Simulation summary

Crystal & System & Functional & Remark & Result \\
\hline
zb-AlN:Sc with Sc on 37.5% of cation sites & stress-free, one quasi-random Al30Sc18N48 cell & r2SCAN+rVV10 & - & effective number of nearest neighbors of Al 4.0; average bond length of Al 1.913 Å; effective number of nearest neighbors of Sc 4.0; average bond length of Sc 2.075 Å; effective number of nearest neighbors of N 3.8; average bond length of N 1.957 Å \\
breakdown of the acetylacetonate complex Al(CH$_3$CH(CH$_2$)CH$_3$)2(acac) into Al(CH$_3$CH(CH$_2$)CH$_3$)(acac) and CH$_3$CH(CH$_2$)CH$_3$ (all adsorbed) on the aluminum/iridium-terminated (110) face of IrAl & acac: acetylacetonate & rev-vdW-DF2 & DFT didn't follow the whole path & TS Al···C distance (bond cleavage) 2.12 Å; absolute value of the transition-state imaginary frequency, frozen slab 68 cm^-1; net Bader charge of the adsorbate at the transition state -0.97 e; ΔZPE‡ (forward) 0.04 eV \\
the aqueous cleavage of the Si-O bond of Si(OSiH3)F2-OSiH3 (a cluster model of SiO2) by HO2⁻ (keeping its O-O bond) & 3 further explicit waters, etchant at 1 mol/L, associative path & r2SCAN-D4/SMD//B3LYP-D4 & this method missed its lab check & Gibbs energy of activation at 25 °C taken as the largest increase from the reactants or any preceding minimum on or off the reaction path 55.9 kJ/mol; common logarithm of the transition-state theory (TST) rate per bond per second in 1 molar etchant at 25 °C 3.0 \\
InAs (space group F-43m) doped with S to 1.1×10²¹ cm⁻³ (6.25% substitution of As) & periodic array of neutral dopants, at the undoped r2SCAN+rVV10 lattice, no spin-orbit coupling & TASK on r2SCAN geometries & the same calculation in HSE06 missed its lab check & theoretical bandgap shift upon doping, measured between the host-like band edges -0.055 eV \\
reaction Ru(chd)* → Ru* + chd* on Ru(0001) precovered with 1.9 C6H6 per nm² & 1.59 nm² cell, chd: 1,3-cyclohexadiene & r2SCAN+rVV10//rev-vdW-DF2 & the same calculation in rev-vdW-DF2 missed its lab check on clean surfaces' barriers; the saddle is mainly another motion than the bond's breaking & E$_a$ from the adsorbed reactant 2.38 eV; E$_{TS}$ − E(separately adsorbed products) 2.01 eV \\
a-In–Ga–Zn–O with cation ratio In:Ga:Zn = 3:1:1 & O atom (bonded to 2 In, 1 Ga and 1 Zn; 2.89 Å from the defect) at interstitial H (charge +1; as a hydroxyl; nearest metals In at 2.6 Å, Zn at 2.7 Å, In at 2.7 Å, Ga at 2.7 Å and In at 2.8 Å) & r²SCAN & not checked against measurements; a learned potential made the glass; without the cell's charged background, about 0.2 eV higher per unit of positive charge; with the core hole its sign may differ & initial-state O 1s core-level shift (CLS) from the mean O binding energy in the defect-free film 0.27 eV; initial-state O 1s core-level shift (CLS) from the same atom's binding energy in the pristine structure 0.09 eV \\
electron-induced dipolar dissociation of gaseous VO$_2$Cl into Cl⁻ and VO$_2$⁺ & - & B2GP-PLYP-D3(BJ)//ωB97X-D3(BJ) & not checked against measurements & 0 K thermochemical threshold energy 9.09 eV \\
hydroxylated rutile SnO2(110), with 4.7 terminal OH and 4.7 bridging OH per nm², after replacing 7.0 OH per nm² by F & 1.29 nm² cell & HSE06//r2SCAN+rVV10 & sensitive to the slab's thickness & modification-induced vacuum level shift, measured against the potential deep inside the slab 1.82 eV \\
AlF adsorbed on the Mo (111) facet & - & detailed balance with unit sticking on r2SCAN+rVV10//rev-vdW-DF2 & the same calculation in rev-vdW-DF2 missed its lab check on binding energies & log10 k$_{des}$ (s⁻¹) at 200 °C -22.8; log10 k$_{des}$ (s⁻¹) at 300 °C -16.0; log10 k$_{des}$ (s⁻¹) at 400 °C -11.3 \\
Be and Hf co-doped wurtzite AlN (16.7% and 16.7% of cation sites, respectively) & stress-free, one quasi-random Al32Be8Hf8N48 cell, uniform polarization reversal through the layered hexagonal structure & LDA & the same calculation in r2SCAN+rVV10 missed its lab check; real films switch at far lower fields & intrinsic coercive field for forward switching, from the steepest slope of the energy path 15.7 MV/cm; intrinsic E$_c$ from the steepest slope of the path (backward) 15.1 MV/cm \\
[Ag(H$_2$O)$_5$]⁺(aq) + C$_3$H$_4$N$_2$(aq) ⇌ [Ag(C$_3$H$_4$N$_2$)(H$_2$O)$_2$]⁺(aq) + 3 H$_2$O & ligand, in any protonation state: imidazole & PBE0-D3(BJ)/SMD//B3LYP-D4 with no outer waters & the same calculation in ωB97M-V/SMD missed its lab check; the method's mean absolute error on like measurements is 8.8 log units; a structure keeps a stray imaginary mode & log₁₀ K$_{bind}$ (25 °C) 7.2 \\
gas-phase dissociation AlH(OMe) → Al(OMe) + H & - & ωB97M-V//ωB97X-D3(BJ) & not checked against measurements & bond dissociation energy (BDE) at 0 K 1.28 eV \\